First-principles data

La3CrWO6S3 (P63/m) was studied in r2SCAN + spin-orbit coupling, where its magnetocrystalline anisotropy constant equals -0.037 MJ/m³ and its magneto-crystalline anisotropy energy E_MCA equals -0.049 meV per magnetic atom.
orthorhombic CuCrHfSe4 (Imma) was studied in r2SCAN + spin-orbit coupling, where its magnetocrystalline anisotropy constant equals 0.0069 MJ/m³ and its magneto-crystalline anisotropy energy E_MCA equals 0.0066 meV per magnetic atom.
Within r2SCAN + spin-orbit coupling, cubic ZrCoPdAl (F-43m) is found to have a magnetocrystalline anisotropy constant of -0.21 MJ/m³ and a magneto-crystalline anisotropy energy E_MCA of -0.081 meV per magnetic atom.
cubic TiCoCuGa (F-43m) was studied in r2SCAN + spin-orbit coupling, where its magnetocrystalline anisotropy constant equals -0.078 MJ/m³ and its magneto-crystalline anisotropy energy E_MCA equals -0.025 meV per magnetic atom.
rhombohedral Ag3CrF6 (R-3c) was studied in r2SCAN + spin-orbit coupling, where its magnetocrystalline anisotropy constant equals 0.012 MJ/m³ and its magneto-crystalline anisotropy energy E_MCA equals 0.011 meV per magnetic atom.
tetragonal Fe4Pd15Zn (P4/mmm) was studied in r2SCAN + spin-orbit coupling, where its magnetocrystalline anisotropy constant equals -0.18 MJ/m³ and its magneto-crystalline anisotropy energy E_MCA equals -0.083 meV per magnetic atom.
orthorhombic LaMnSi2 (Pnma) was studied in r2SCAN + spin-orbit coupling, where its magnetocrystalline anisotropy constant equals 0.11 MJ/m³ and its magneto-crystalline anisotropy energy E_MCA equals 0.053 meV per magnetic atom.
tetragonal TiMnCo2Ir2Ga2 (P-4m2) was studied in r2SCAN + spin-orbit coupling, where its magnetocrystalline anisotropy constant equals 0.12 MJ/m³ and its magneto-crystalline anisotropy energy E_MCA equals 0.026 meV per magnetic atom.
tetragonal CaMnFeGe2 (I-4m2) was studied in r2SCAN + spin-orbit coupling, where its magnetocrystalline anisotropy constant equals 0.51 MJ/m³ and its magneto-crystalline anisotropy energy E_MCA equals 0.14 meV per magnetic atom.
Within r2SCAN + spin-orbit coupling, trigonal CaMn(SO4)2 (P-3m1) is found to have a magnetocrystalline anisotropy constant of 0.0001 MJ/m³ and a magneto-crystalline anisotropy energy E_MCA of 0.0001 meV per magnetic atom.
Within r2SCAN + spin-orbit coupling, LaCo2Ru (R-3m) is found to have a magnetocrystalline anisotropy constant of 0.49 MJ/m³ and a magneto-crystalline anisotropy energy E_MCA of 0.12 meV per magnetic atom.
Within r2SCAN + spin-orbit coupling, tetragonal MnFeNi6 (P4/mmm) is found to have a magnetocrystalline anisotropy constant of -0.072 MJ/m³ and a magneto-crystalline anisotropy energy E_MCA of -0.0050 meV per magnetic atom.
Sc3CrFe8 (R3m) was studied in r2SCAN + spin-orbit coupling, where its magnetocrystalline anisotropy constant equals 0.36 MJ/m³, its magneto-crystalline anisotropy energy E_MCA equals 0.043 meV per magnetic atom, its μ₀H_K equals 1.1 T, its magnetic hardness parameter √(K/(μ₀M_s²)) equals 0.80 and its BH_max limit equals 142 kJ/m³.
tetragonal CaCm2S4 (I-42d) was studied in r2SCAN + spin-orbit coupling, where its magnetocrystalline anisotropy constant equals -2.84 MJ/m³ and its magneto-crystalline anisotropy energy E_MCA equals -1.4 meV per magnetic atom.
Within r2SCAN + spin-orbit coupling, tetragonal YCo2Zn4 (I4/mmm) is found to have a magnetocrystalline anisotropy constant of 0.38 MJ/m³ and a magneto-crystalline anisotropy energy E_MCA of 0.12 meV per magnetic atom.
Within r2SCAN + spin-orbit coupling, monoclinic Na2RuO3 (C2/c) is found to have a magnetocrystalline anisotropy constant of 0.79 MJ/m³ and a magneto-crystalline anisotropy energy E_MCA of 0.33 meV per magnetic atom.